Calculations on the gas-phase dissociative ionization e⁻ + GaMe2(NH3) → GaMe(NH3) + CH3⁺ + 2 e⁻ with CCSD(T)//ωB97X-D3(BJ) (remark: not checked against measurements) yield a thermochemical threshold energy at 0 K of 11.46 eV.

With PBE0-D3(BJ)//ωB97X-D3(BJ), we obtain for the fragmentation of gaseous HSCH2CH2SH into CH2CH2SH and SH⁻ upon electron capture (parent molecule: 1,2-ethanedithiol) (remark: not checked against measurements) a thermochemical threshold energy at 0 K of 0.87 eV.

Calculations on the gas-phase electron-impact dissociative ionization e + GeHF → GeH⁺ + F + 2e with r2SCAN-D4//ωB97X-D3(BJ) (remark: not checked against measurements) yield a thermochemical threshold energy at 0 K of 13.27 eV.

Calculations on the gas-phase dissociative ionization e⁻ + SnCl2(NMe2)2 → SnCl2(NMe2)⁺ + NMe2 + 2 e⁻ with B2GP-PLYP-D3(BJ)//ωB97X-D3(BJ) (remark: not checked against measurements) yield a thermochemical threshold energy at 0 K of 10.11 eV.

Calculations on the gas-phase dissociative electron attachment e⁻ + C2HCl3 → CCl2CH + Cl⁻ (parent molecule: trichloroethylene) with PBE0-D3(BJ)//ωB97X-D3(BJ) (remark: not checked against measurements) yield a thermochemical threshold energy at 0 K of 0.51 eV.

With CCSD(T)//ωB97X-D3(BJ), we obtain for the fragmentation of gaseous MoCl2(NH2) into MoCl2 and NH2⁻ upon electron capture (remark: not checked against measurements) a thermochemical threshold energy at 0 K of 2.97 eV.

With B2GP-PLYP-D3(BJ)//ωB97X-D3(BJ), we obtain for the gas-phase dissociative ionization e⁻ + SiOF → SiF + O⁺ + 2 e⁻ (remark: not checked against measurements) a thermochemical threshold energy at 0 K of 19.30 eV.

With CCSD(T)//ωB97X-D3(BJ), we obtain for dissociative electron attachment to gas-phase C2Cl4 yielding Cl⁻ and CCl2CCl (parent molecule: tetrachloroethylene) (remark: not checked against measurements) a thermochemical threshold energy at 0 K of 0.27 eV.

With ωB97M-V//ωB97X-D3(BJ), we obtain for the gas-phase dissociative ionization e⁻ + Htfac → CF3C(OH)CHC(O)CH2⁺ (rearranged) + H + 2 e⁻ (parent molecule: trifluoroacetylacetone (enol)) a thermochemical threshold energy at 0 K of 12.24 eV.

With CCSD(T)//ωB97X-D3(BJ), we obtain for the gas-phase EI fragmentation pathway RhCl2 + e⁻ → RhCl + Cl⁺ + 2e⁻ (remark: not checked against measurements) a thermochemical threshold energy at 0 K of 16.08 eV.

With PBE0-D3(BJ)//ωB97X-D3(BJ), we obtain for the gas-phase ion-pair formation e⁻ + CoCp(NH3) → CoCp⁻ + NH3⁺ + e⁻ (remark: not checked against measurements; a structure keeps a stray imaginary mode) a thermochemical threshold energy at 0 K of 10.52 eV.

With ωB97M-V//ωB97X-D3(BJ), we obtain for the gas-phase ion-pair formation e⁻ + SnH(OMe)2 → SnH(OMe)⁻ + OCH3⁺ (rearranged) + e⁻ (remark: not checked against measurements) a thermochemical threshold energy at 0 K of 7.99 eV.

With PBE0-D3(BJ)//ωB97X-D3(BJ), we obtain for dissociative electron attachment to gas-phase WSF4 yielding S⁻ and WF4 (remark: not checked against measurements) a thermochemical threshold energy at 0 K of 2.94 eV.

With CCSD(T)//ωB97X-D3(BJ), we obtain for the reaction IrO2(OH)(g) + e⁻ → IrO2⁺(g) + OH(g) + 2e⁻ (remark: not checked against measurements; some of this molecule's thresholds have a large triples correction) a thermochemical threshold energy at 0 K of 13.92 eV.

With B2GP-PLYP-D3(BJ)//ωB97X-D3(BJ), we obtain for the gas-phase dissociative ionization e⁻ + MoO2(NMe2)2 → MoO(NMe2)2⁺ + O + 2 e⁻ (remark: not checked against measurements) a thermochemical threshold energy at 0 K of 13.03 eV.

Calculations on the gas-phase electron-impact dissociative ionization e + WF3Cl → WF2Cl⁺ + F + 2e with r2SCAN-D4//ωB97X-D3(BJ) (remark: not checked against measurements; a ground state's spin is unsure) yield a thermochemical threshold energy at 0 K of 13.56 eV.

Calculations on the gas-phase dissociative electron attachment e⁻ + V(O)Me → VMe⁻ + O with ωB97M-V//ωB97X-D3(BJ) (remark: not checked against measurements; unsure, as CCSD(T) disagrees) yield a thermochemical threshold energy at 0 K of 5.58 eV.

Calculations on the CO⁺ + MoBr(CO)3 + 2e⁻ fragmentation channel of gas-phase MoBr(CO)4 under electron impact with ωB97M-V//ωB97X-D3(BJ) (remark: not checked against measurements) yield a thermochemical threshold energy at 0 K of 15.20 eV.

With B2GP-PLYP-D3(BJ)//ωB97X-D3(BJ), we obtain for dissociative electron attachment to gas-phase HfCl2(NH2)2 yielding Cl⁻ and HfCl(NH2)2 (remark: not checked against measurements) a thermochemical threshold energy at 0 K of 1.90 eV.

Calculations on the gas-phase dissociative ionization e⁻ + TaCl5(NHMe2) → TaCl4(NHMe2)⁺ + Cl + 2 e⁻ with B2GP-PLYP-D3(BJ)//ωB97X-D3(BJ) (remark: not checked against measurements) yield a thermochemical threshold energy at 0 K of 10.23 eV.

With ωB97M-V//ωB97X-D3(BJ), we obtain for gas-phase dissociative attachment (e + NbF5(AsH3) → AsH3 + NbF5⁻) (remark: not checked against measurements) a thermochemical threshold energy at 0 K of -1.60 eV.

Calculations on the gas-phase dissociative electron attachment e⁻ + AsO(OH)2 → AsO(OH)⁻ + OH with CCSD(T)//ωB97X-D3(BJ) (remark: not checked against measurements) yield a thermochemical threshold energy at 0 K of 0.64 eV.

Calculations on the gas-phase EI fragmentation pathway AsCl2Br + e⁻ → AsClBr + Cl⁺ + 2e⁻ with CCSD(T)//ωB97X-D3(BJ) (remark: not checked against measurements) yield a thermochemical threshold energy at 0 K of 15.99 eV.

With CCSD(T)//ωB97X-D3(BJ), we obtain for electron-impact ion-pair formation from gas-phase TaCl3(OH) yielding TaCl3⁺ and OH⁻ (remark: not checked against measurements) a thermochemical threshold energy at 0 K of 10.64 eV.